Computed values

* Ba3Pt2ZrO9 (barium platinum zirconium oxide) in P63/mmc, No. 194, electron transport: HSE06 with spin–orbit coupling Seebeck coefficient at 600 K (doping 1e+18 per cm³) -778 μV/K, Seebeck coefficient at 600 K (doping 1e+19 per cm³) -580 μV/K, Seebeck coefficient at 600 K (doping 1e+20 per cm³) -384 μV/K, Seebeck coefficient at 600 K (doping 1e+21 per cm³) -200 μV/K
* BaZrO3 (barium zirconium oxide) in R-3c, No. 167, hole transport: r2SCAN with spin–orbit coupling Seebeck coefficient at 600 K (doping 1e+18 per cm³) 818 μV/K, Seebeck coefficient at 600 K (doping 1e+19 per cm³) 620 μV/K, Seebeck coefficient at 600 K (doping 1e+20 per cm³) 422 μV/K, Seebeck coefficient at 600 K (doping 1e+21 per cm³) 225 μV/K
* CdPSb in C2, No. 5, electron transport: r2SCAN with spin–orbit coupling (remark: The undoped crystal's own electrons and holes change the coefficient by 10 μV/K or more up to 10¹⁸ per cm³ at 600 K and up to 10¹⁹ at 900 K, and the second set's often at heavier doping and lower temperature too. Those values hang on the gap, and on giving electrons and holes the same relaxation time. r2SCAN usually makes a gap too narrow. HSE06 gives these bands a gap of 0.69 eV) Seebeck coefficient at 600 K (doping 1e+18 per cm³) -371 μV/K, Seebeck coefficient at 600 K (doping 1e+19 per cm³) -266 μV/K, Seebeck coefficient at 600 K (doping 1e+20 per cm³) -116 μV/K
* Ba2ZnS3 (barium zinc sulfide) in Pnma, No. 62, hole transport: r2SCAN with spin–orbit coupling Seebeck coefficient at 600 K (doping 1e+18 per cm³) 657 μV/K, Seebeck coefficient at 600 K (doping 1e+19 per cm³) 459 μV/K, Seebeck coefficient at 600 K (doping 1e+20 per cm³) 267 μV/K, Seebeck coefficient at 600 K (doping 1e+21 per cm³) 99 μV/K
* cubic CdCl3Cs, hole transport: r2SCAN with spin–orbit coupling Seebeck coefficient at 600 K (doping 1e+18 per cm³) 717 μV/K, Seebeck coefficient at 600 K (doping 1e+19 per cm³) 519 μV/K, Seebeck coefficient at 600 K (doping 1e+20 per cm³) 321 μV/K, Seebeck coefficient at 600 K (doping 1e+21 per cm³) 130 μV/K
* As3CsO8 in C2/c, No. 15, electron transport: HSE06 with spin–orbit coupling Seebeck coefficient at 600 K (doping 1e+18 per cm³) -492 μV/K, Seebeck coefficient at 600 K (doping 1e+19 per cm³) -296 μV/K, Seebeck coefficient at 600 K (doping 1e+20 per cm³) -123 μV/K
* cubic AlF3, hole transport: r2SCAN with spin–orbit coupling Seebeck coefficient at 600 K (doping 1e+18 per cm³) 861 μV/K, Seebeck coefficient at 600 K (doping 1e+19 per cm³) 662 μV/K, Seebeck coefficient at 600 K (doping 1e+20 per cm³) 464 μV/K, Seebeck coefficient at 600 K (doping 1e+21 per cm³) 266 μV/K
* BaY2S4 in Pnma, electrons: HSE06 with spin–orbit coupling Seebeck coefficient at 600 K (doping 1e+18 per cm³) -514 μV/K, Seebeck coefficient at 600 K (doping 1e+19 per cm³) -318 μV/K, Seebeck coefficient at 600 K (doping 1e+20 per cm³) -139 μV/K
* GeInTe3 in P-31m, No. 162, electron transport: HSE06 with spin–orbit coupling Seebeck coefficient at 600 K (doping 1e+18 per cm³) -581 μV/K, Seebeck coefficient at 600 K (doping 1e+19 per cm³) -384 μV/K, Seebeck coefficient at 600 K (doping 1e+20 per cm³) -198 μV/K, Seebeck coefficient at 600 K (doping 1e+21 per cm³) -58 μV/K
* MgHfF6 (magnesium hafnium fluoride) in Fm-3m, No. 225, hole transport: r2SCAN with spin–orbit coupling Seebeck coefficient at 600 K (doping 1e+18 per cm³) 875 μV/K, Seebeck coefficient at 600 K (doping 1e+19 per cm³) 677 μV/K, Seebeck coefficient at 600 K (doping 1e+20 per cm³) 478 μV/K, Seebeck coefficient at 600 K (doping 1e+21 per cm³) 279 μV/K
* SrAg2Ge2 in I4/mmm, holes: r2SCAN with spin–orbit coupling (remark: The undoped crystal's own electrons and holes change the coefficient by 10 μV/K or more up to 10²⁰ per cm³ at 300 K, up to 10²¹ at 600 K and up to 10²¹ at 900 K, and the second set's often at heavier doping and lower temperature too. Those values hang on the overlap, and on giving electrons and holes the same relaxation time. r2SCAN can close a real gap) Seebeck coefficient at 600 K (doping 1e+18 per cm³) 3 μV/K, Seebeck coefficient at 600 K (doping 1e+19 per cm³) 3 μV/K, Seebeck coefficient at 600 K (doping 1e+20 per cm³) 3 μV/K, Seebeck coefficient at 600 K (doping 1e+21 per cm³) 4 μV/K
* ZnSiAsP in Cc, holes: HSE06 with spin–orbit coupling Seebeck coefficient at 600 K (doping 1e+18 per cm³) 562 μV/K, Seebeck coefficient at 600 K (doping 1e+19 per cm³) 370 μV/K, Seebeck coefficient at 600 K (doping 1e+20 per cm³) 207 μV/K, Seebeck coefficient at 600 K (doping 1e+21 per cm³) 94 μV/K
* La2Pt2O7 (lanthanum platinum oxide) in Fd-3m, No. 227, electron transport: r2SCAN with spin–orbit coupling (remark: The undoped crystal's own electrons and holes change the coefficient by 10 μV/K or more up to 10¹⁸ per cm³ at 900 K, and the second set's often at heavier doping and lower temperature too. Those values hang on the gap, and on giving electrons and holes the same relaxation time. r2SCAN usually makes a gap too narrow. HSE06 gives these bands a gap of 2.43 eV) Seebeck coefficient at 600 K (doping 1e+18 per cm³) -650 μV/K, Seebeck coefficient at 600 K (doping 1e+19 per cm³) -452 μV/K, Seebeck coefficient at 600 K (doping 1e+20 per cm³) -259 μV/K, Seebeck coefficient at 600 K (doping 1e+21 per cm³) -96 μV/K
* ilmenite-type CaO3Sn, electron transport: HSE06 with spin–orbit coupling Seebeck coefficient at 600 K (doping 1e+18 per cm³) -461 μV/K, Seebeck coefficient at 600 K (doping 1e+19 per cm³) -267 μV/K, Seebeck coefficient at 600 K (doping 1e+20 per cm³) -102 μV/K
* MgScRhO4 in Imma, holes: HSE06 with spin–orbit coupling Seebeck coefficient at 600 K (doping 1e+18 per cm³) 665 μV/K, Seebeck coefficient at 600 K (doping 1e+19 per cm³) 467 μV/K, Seebeck coefficient at 600 K (doping 1e+20 per cm³) 274 μV/K, Seebeck coefficient at 600 K (doping 1e+21 per cm³) 119 μV/K
* P2S8Zn3 in P-4n2, No. 118, hole transport: r2SCAN with spin–orbit coupling Seebeck coefficient at 600 K (doping 1e+18 per cm³) 645 μV/K, Seebeck coefficient at 600 K (doping 1e+19 per cm³) 448 μV/K, Seebeck coefficient at 600 K (doping 1e+20 per cm³) 259 μV/K, Seebeck coefficient at 600 K (doping 1e+21 per cm³) 112 μV/K
* BaSrMgAs2 (barium strontium magnesium arsenide) in Cmc21, No. 36, hole transport: HSE06 with spin–orbit coupling Seebeck coefficient at 600 K (doping 1e+18 per cm³) 574 μV/K, Seebeck coefficient at 600 K (doping 1e+19 per cm³) 379 μV/K, Seebeck coefficient at 600 K (doping 1e+20 per cm³) 204 μV/K, Seebeck coefficient at 600 K (doping 1e+21 per cm³) 74 μV/K
* CaYAlO4 in I4mm, electrons: r2SCAN with spin–orbit coupling Seebeck coefficient at 600 K (doping 1e+18 per cm³) -518 μV/K, Seebeck coefficient at 600 K (doping 1e+19 per cm³) -322 μV/K, Seebeck coefficient at 600 K (doping 1e+20 per cm³) -142 μV/K
* Cu3PS2Se2 in Pmn21, No. 31, electron transport: HSE06 with spin–orbit coupling Seebeck coefficient at 600 K (doping 1e+18 per cm³) -666 μV/K, Seebeck coefficient at 600 K (doping 1e+19 per cm³) -469 μV/K, Seebeck coefficient at 600 K (doping 1e+20 per cm³) -276 μV/K, Seebeck coefficient at 600 K (doping 1e+21 per cm³) -106 μV/K
* Sr2MgP2 (strontium magnesium phosphide) in Cmc21, No. 36, hole transport: HSE06 with spin–orbit coupling Seebeck coefficient at 600 K (doping 1e+18 per cm³) 637 μV/K, Seebeck coefficient at 600 K (doping 1e+19 per cm³) 440 μV/K, Seebeck coefficient at 600 K (doping 1e+20 per cm³) 256 μV/K, Seebeck coefficient at 600 K (doping 1e+21 per cm³) 109 μV/K
* Ba4SrTe5 (barium strontium telluride) in R-3m, No. 166, hole transport: HSE06 with spin–orbit coupling Seebeck coefficient at 600 K (doping 1e+18 per cm³) 553 μV/K, Seebeck coefficient at 600 K (doping 1e+19 per cm³) 355 μV/K, Seebeck coefficient at 600 K (doping 1e+20 per cm³) 168 μV/K, Seebeck coefficient at 600 K (doping 1e+21 per cm³) 69 μV/K
* CdGeTe4Tl2 in I-42m, No. 121, hole transport: r2SCAN with spin–orbit coupling (remark: The undoped crystal's own electrons and holes change the coefficient by 10 μV/K or more up to 10¹⁹ per cm³ at 600 K and up to 10¹⁹ at 900 K, and the second set's often at heavier doping and lower temperature too. Those values, of which some even have their sign reversed, hang on the gap, and on giving electrons and holes the same relaxation time. r2SCAN usually makes a gap too narrow. HSE06 gives these bands a gap of 0.59 eV) Seebeck coefficient at 600 K (doping 1e+18 per cm³) 74 μV/K, Seebeck coefficient at 600 K (doping 1e+19 per cm³) 303 μV/K, Seebeck coefficient at 600 K (doping 1e+20 per cm³) 140 μV/K, Seebeck coefficient at 600 K (doping 1e+21 per cm³) 66 μV/K
* BO4V in I-4, No. 82, hole transport: r2SCAN with spin–orbit coupling Seebeck coefficient at 600 K (doping 1e+18 per cm³) 854 μV/K, Seebeck coefficient at 600 K (doping 1e+19 per cm³) 656 μV/K, Seebeck coefficient at 600 K (doping 1e+20 per cm³) 457 μV/K, Seebeck coefficient at 600 K (doping 1e+21 per cm³) 262 μV/K
* Sr2Hf3O8 in C2/m, holes: HSE06 with spin–orbit coupling Seebeck coefficient at 600 K (doping 1e+18 per cm³) 778 μV/K, Seebeck coefficient at 600 K (doping 1e+19 per cm³) 580 μV/K, Seebeck coefficient at 600 K (doping 1e+20 per cm³) 382 μV/K, Seebeck coefficient at 600 K (doping 1e+21 per cm³) 190 μV/K